formula  symmetry  case  functional  remark  r2SCAN+U direction-averaged lattice thermal conductivity κ_L at 300 K [W/mK]  r2SCAN+U BTE phonon thermal conductivity κ_ph in the direction of poorest heat conduction at 300 K [W/mK]  lattice thermal conductivity anisotropy κ_max/κ_min at 300 K (r2SCAN+U, BTE)
K2Cu3(SeO3)4  #2  temperature: 300  Boltzmann equation in r²SCAN+U  without scattering by spins  0.78  0.49  2.33
WO2  #225  temperature: 300  Boltzmann equation in r²SCAN+U  without scattering by spins  45.2  45.19  1.00